First-principles data

| compound | space group | case | functional | remark | ionization potential [eV] | experiment |
|---|---|---|---|---|---|---|
| Hg2ZnSeTe2 | Imm2 | (100)-oriented surface, slab thickness = 4.4 Å | DFT (PBEsol) | - | 5.1 | - |
| InGaAsP | Pmc2_1 | (010)-oriented surface, slab thickness = 7.2 Å | HSE06@PBE | - | 5.2 | - |
| chromic bromide (CrBr3) | R-3 | free-standing 2D crystal, 2L | DFT-LDA | - | 6.2 | - |
| Bi3SbTe6 | - | free-standing 2D crystal | AM05 | - | 5.2 | - |
| MoSSe | - | neutral selenium antisite on the sulfur site in a sheet, supercell size: 36 atoms | PW91 | doubtful | 5.3 | - |
| WSnS2Te2 | Imm2 | (110) surface, 5.4 Å film | revPBE | - | 5.0 | - |
| tantalum monoarsenide (TaAs) | I4_1md | (100)-oriented surface, slab thickness = 3.5 Å | r2SCAN meta-GGA | - | 5.0 | - |
| CuPt-ordered GaAs0.5Sb0.5 | R3m | (11-20)-oriented surface, slab thickness = 8.3 Å | DFT-LDA | - | 4.9 | - |
| Li2PdO2 | Immm | (010)-oriented surface, slab thickness = 3.8 Å | DFT (PBE) | - | 3.8 | - |
| Sb2SSeTe | R3m | free-standing 2D crystal, 2L | HSE06@PBE | doubtful | 5.2 | - |
| MgCd2PAs | P3m1 | (11-20)-oriented surface, slab thickness = 6.3 Å | revPBE | - | 4.8 | - |
| ordered Hf0.75Zr0.25Se2 | C2/m | free-standing 2D crystal, 2L | HSE06@PBE | - | 6.0 | - |
| moly disulfide (MoS2) | - | free-standing 2D crystal | r2SCAN meta-GGA | - | 6.1 | - |
| YIn2Cu3O6 | C2/m | (010)-oriented surface, slab thickness = 5.1 Å | DFT (PBE) | - | 4.8 | - |
| ordered CdSe0.5Te0.5 | P3m1 | (11-20)-oriented surface, slab thickness = 9.1 Å | DFT (PBE) | - | 5.6 | - |
| α-cristobalite silicon(IV) oxide | P4_12_12 | (100)-oriented surface, slab thickness = 7.6 Å | DFT (PBE) | - | 8.0 | SiO2 (amorphous): ionisation energy = 9.4 eV |
| ordered Ga0.5Al0.5P | P3m1 | (11-20)-oriented surface, slab thickness = 7.7 Å | HSE06@PBE | - | 6.1 | - |
| LuYO3 | P3m1 | (11-20)-oriented surface, slab thickness = 5.4 Å | BLYP | - | 3.4 | - |
| CdMnBrCl3 | - | free-standing 2D crystal | DFT (PBE) | doubtful | 6.2 | - |
| ordered Mg0.75Zn0.25Se | R-3m | (11-20)-oriented surface, slab thickness = 9.6 Å | DFT (PBEsol) | - | 4.9 | - |
| ordered CsCl0.2Br0.8 | I4/m | (100)-oriented surface, slab thickness = 22.6 Å | DFT (PBE) | - | 5.2 | - |
| ordered SnS1.5Se0.5 | Cm | free-standing 2D crystal, layer number N = 1 | PBE0@PBE | doubtful | 7.1 | - |
| WV2MoO10 | P-4 | sheet, 2 layers | PBE+D3(BJ) | - | 5.9 | - |
| rock-salt PbTe | Fm-3m | (001) surface, 16.4 Å film | r2SCAN+rVV10 | - | 4.8 | PbTe (Fm-3m): ionisation energy = 5 eV (photoemission threshold) |